DFT results

PBEsol+D3(BJ) run on Ga5P3As2 in R3m, (11-20) surface, 7.9 Å film (remark: doubtful: it includes the strain energy of another functional's geometry) finished: surface energy = 1.02 J/m²
PBE run on FePd in R-3m, (11-20) surface, 8.1 Å film finished: surface energy = 1.65 J/m²
PBEsol run on CdZnSe2 in Pmc21, (010) surface, 14.4 Å film finished: surface energy = 0.34 J/m²
r²SCAN run on YAlO3 (yttrium orthoaluminate) in R-3c, no. 167, (11-20) slab, 8.0 Å thick finished: surface energy = 1.52 J/m²
PBE+D3(BJ) run on LaCuOS in P4/nmm, (100) surface, 8.0 Å film (remark: doubtful: it includes the strain energy of another functional's geometry) finished: surface energy = 1.07 J/m²
LDA run on RuAsP in Pmn21, (100) surface, 4.4 Å film (remark: doubtful: it includes the strain energy of another functional's geometry) finished: surface energy = 1.93 J/m²
PET-OMat-S (machine-learned potential) run on TiAg3 in Pm-3m, no. 221, (111) slab, 9.4 Å thick finished: surface energy = 0.83 J/m²
PBEsol run on rock-salt HfN in Fm-3m, (001) surface, 4.5 Å film (remark: doubtful: it includes the strain energy of another functional's geometry) finished: surface energy = 1.80 J/m²
r²SCAN run on A15 tungsten, (111) slab, 4.0 Å thick (remark: doubtful: it includes the strain energy of another functional's geometry) finished: surface energy = 3.83 J/m² [expt.: W (Im-3m): mean surface energy 2.9 J/m² (crystal-vapor)]
PBEsol run on Na3PSe4 (sodium tetraselenophosphate) in P-421c, no. 114, (100) slab, 11.1 Å thick (remark: doubtful: it includes the strain energy of another functional's geometry) finished: surface energy = 0.28 J/m²
PET-OMAD-S (machine-learned potential) run on YTeF in R-3m, no. 166, (11-20) slab, 6.1 Å thick finished: surface energy = 0.55 J/m²
LDA run on CuPt-ordered Ga2PAs in R3m, (11-20) surface, 6.0 Å film (remark: doubtful: it includes the strain energy of another functional's geometry) finished: surface energy = 0.94 J/m²
PBE run on Ta2VC3 in C2/c, (010) surface, 9.3 Å film (remark: doubtful: it includes the strain energy of another functional's geometry) finished: surface energy = 3.11 J/m²
PET-OMAD-S (machine-learned potential) run on Zr2TiN3 in I4/mmm, no. 139, (001) slab, 20.3 Å thick finished: surface energy = 1.17 J/m²
PET-OMAD-S (machine-learned potential) run on Pb4S2SeTe in R3m, no. 160, (11-20) slab, 4.4 Å thick finished: surface energy = 0.25 J/m²
EAM (force field) run on Zr2Al in I4/mcm, no. 140, (101) slab, 4.2 Å thick finished: surface energy = 1.21 J/m²
MACE-MPA-0 (machine-learned potential) run on NiAu in R-3m, no. 166, (10-10) slab, 6.5 Å thick finished: surface energy = 0.99 J/m²
LDA run on Ti8CN3 in Cmmm, no. 65, (100) slab, 3.5 Å thick (remark: doubtful: it includes the strain energy of another functional's geometry) finished: surface energy = 2.88 J/m²
revPBE run on BiTaO4 (bismuth tantalate) in I41/amd, no. 141, (110) slab, 5.3 Å thick (remark: doubtful: it includes the strain energy of another functional's geometry) finished: surface energy = 0.44 J/m²
PET-OMAD-S (machine-learned potential) run on beta-tin in I41/amd, no. 141, (110) slab, 10.5 Å thick finished: surface energy = 0.61 J/m² [expt.: Sn (I41/amd): mean surface energy 0.685 J/m² (solid-vapour, at the melting point)]
PBE run on Te in P3121, (0001) surface, 4.0 Å film (remark: doubtful: it includes the strain energy of another functional's geometry) finished: surface energy = 0.34 J/m²
LDA run on Fe3Al in Fm-3m, (110) surface, 8.1 Å film (remark: doubtful: it includes the strain energy of another functional's geometry) finished: surface energy = 2.68 J/m²
PBEsol run on FeGeSi in Ima2, (010) surface, 11.4 Å film finished: surface energy = 1.92 J/m²
vdW-DF-cx run on HfO2 in Pbca, (001) surface, 5.0 Å film (remark: doubtful: it includes the strain energy of another functional's geometry) finished: surface energy = 1.88 J/m²
TPSS run on moganite (silica) in C2/c, no. 15, (001) slab, 3.4 Å thick (remark: doubtful: it includes the strain energy of another functional's geometry) finished: surface energy = 0.79 J/m² [expt.: SiO2 (amorphous): mean surface energy 0.259 J/m² (296 K, surface in air, HF solution calorimetry)]
RPBE run on ScInGaN3 in P3m1, no. 156, (11-20) slab, 7.9 Å thick (remark: doubtful: it includes the strain energy of another functional's geometry) finished: surface energy = 1.69 J/m²
PBEsol run on NbSiC2 in P63mc, no. 186, (10-10) slab, 11.0 Å thick (remark: doubtful: it includes the strain energy of another functional's geometry) finished: surface energy = 1.72 J/m²
PET-MAD-S 1.6 (machine-learned potential) run on Hf4N3 in I4/mmm, (100) surface, 11.2 Å film finished: surface energy = 1.80 J/m²
r2SCAN+rVV10 run on BaAg2SnSe4 in I222, no. 23, (010) slab, 11.6 Å thick (remark: doubtful: it includes the strain energy of another functional's geometry) finished: surface energy = 0.38 J/m²
PBEsol run on baddeleyite-type TiO2 in P21/c, (100) surface, 4.7 Å film finished: surface energy = 1.06 J/m² [expt.: TiO2 (rutile, P42/mnm): mean surface energy 2.2 J/m² (calorimetry)]
PBEsol run on NiPt in R-3m, no. 166, (11-20) slab, 5.4 Å thick finished: surface energy = 2.42 J/m²
LDA run on AlCu in P4/mmm, no. 123, (110) slab, 7.9 Å thick (remark: doubtful: it includes the strain energy of another functional's geometry) finished: surface energy = 1.70 J/m²